Simulation summary

When gaseous TaF5(C2H4) (name: (ethylene)pentafluorotantalum) is calculated with ωB97M-V//ωB97X-D3(BJ), the E(anion, optimized) − E(anion, neutral geometry) is -1.20 eV.